PBEsol gives CoPt6Pd5 (Cmmm) (on the lattice of CoPt6Ni5) a mean distance to the nearest neighbour of 2.579 Å and a mean distance from the Pd site to its 12 nearest neighbours of 2.637 Å.
optB88-vdW gives C$_{14}$H$_{18}$Ag$_2$Cl$_4$As$_2$ (C2/m) a density of states within about 0.4 eV of the Fermi level of 0.097 states/eV per atom.
r2SCAN+D3(BJ) gives HfTe$_5$ (hafnium pentatelluride) (Cmcm) (uniaxially strained by +3% along [001], zero transverse strain) a mean distance to the nearest neighbour of 2.887 Å, a shortest distance from Te to its first shell of neighbours of 2.752 Å and a longest distance from Te to its first shell of neighbours of 3.702 Å.
AM05 gives AuBa$_2$Bi$_3$Pd$_4$ (P$\bar{4}$m2) (at the lattice parameters of Ba$_2$Pd$_4$AuSb$_3$) a density of states within about 0.2 eV of the Fermi level of 0.449 states/eV per atom.
PBEsol gives GaNiU (P$\bar{6}$2m) a formation energy of -0.24 eV/atom.
HSE06+D3(BJ) predicts that C$_{29}$H$_{23}$OP (Cc) (P = 1 GPa) has a calculated smallest direct gap of 4.421 eV.
LDA gives Ag6Si (P4/mmm) a density of states within about 0.2 eV of the Fermi level of 0.311 states/eV per atom.
r2SCAN gives CdSSeZn (R3m) (+2.25% [1$\bar{1}$00]/[0001] shear strain) a mean distance to the nearest neighbour of 2.437 Å, a shortest distance from S to its first shell of neighbours of 2.322 Å and a longest distance from S to its first shell of neighbours of 2.524 Å.
PBE0-1/3 predicts that BaLaNiO$_6$Sb (Cm) has a largest spin moment on one atom of 1.779 μB.
OFR2 predicts that BrCN (P4/nmm) has a hole mass (harmonic mean over directions) of 3.068 m_e.
PBEsol gives Mn2Hg5Ga (Pbam) (remark: not the ground state) a shear modulus (Hill average) of 14.09 GPa, a Young's modulus (Hill average) of 39.24 GPa, a Poisson's ratio (Hill average) of 0.392, a longitudinal speed of sound in a polycrystal of 2.518 km/s, a transverse speed of sound in a polycrystal of 1.060 km/s and an elastic Debye temperature of 132.4 K.
TM predicts that SnSe (stannous selenide) (P6$_3$mc) has an energy relative to the I4/mmm structure of 162.9 meV/atom.